Simulation summary

r2SCAN run on barium hexafluoroplumbate(IV) (space group P-1) finished: formation energy from the elements = -2.94 eV/atom
r2SCAN run on LuTc4P2 (space group Cmmm) finished: formation energy from the elements = -0.75 eV/atom
r2SCAN run on YHSe (space group P6_3/mmc) finished: formation energy from the elements = -1.63 eV/atom
r2SCAN+rVV10 run on LuSi3 (space group Cmcm) finished: formation energy from the elements = -0.35 eV/atom
r2SCAN+rVV10 run on Sn2SI2 (space group C2/m) finished: formation energy from the elements = -0.41 eV/atom
rev-vdW-DF2 run on Hg3TaF6 (space group P-31m) finished: formation energy from the elements = -2.28 eV/atom
r2SCAN run on Sr4Au3 (space group I-43d) finished: formation energy from the elements = -0.71 eV/atom
r2SCAN+rVV10 run on HgP4 (space group P2/m) finished: formation energy from the elements = 0.06 eV/atom
r2SCAN run on InAlSe3 (space group R3m) finished: formation energy from the elements = -0.83 eV/atom
r2SCAN+U run on rutile-type cobaltous fluoride finished: formation energy from the elements = -2.36 eV/atom [measured: formation enthalpy = -157 kcal/mol (298 K)]
r2SCAN+rVV10 run on fergusonite yttrium orthoniobate (space group C2/c) finished: formation energy from the elements = -3.52 eV/atom
r2SCAN run on RaPd2Ge (space group R-3m) finished: formation energy from the elements = -0.61 eV/atom
r2SCAN+rVV10 run on La3TiAs5 (space group P63/mcm) finished: formation energy from the elements = -1.47 eV/atom
r2SCAN run on SrHgPb (space group P6_3mc) finished: formation energy from the elements = -0.59 eV/atom
r2SCAN run on KMoO2N (space group P4mm) finished: formation energy from the elements = -1.62 eV/atom
r2SCAN run on Rb4HgC16 (space group P-3m1) finished: formation energy from the elements = -0.05 eV/atom
r2SCAN run on Sn3Sb2Te3 (space group Pm-3m) finished: formation energy from the elements = -0.10 eV/atom
PBE run on CaReCN (space group P63mc) finished: formation energy from the elements = -0.20 eV/atom
r2SCAN run on SrPtP (space group P2_13) finished: formation energy from the elements = -1.26 eV/atom
r2SCAN run on vanadium dioxide fluoride (space group Pc) finished: formation energy from the elements = -2.64 eV/atom
r2SCAN+rVV10 run on Tl2Pb(SeO4)2 (space group R-3m) finished: formation energy from the elements = -1.02 eV/atom
r2SCAN run on SrNbO2N (space group I4cm) finished: formation energy from the elements = -2.54 eV/atom
r2SCAN+rVV10 run on Tl2SrSnSe3 (space group R3m) finished: formation energy from the elements = -0.97 eV/atom
r2SCAN+rVV10 run on TiAuGa (space group P6_3/mmc) finished: formation energy from the elements = -0.49 eV/atom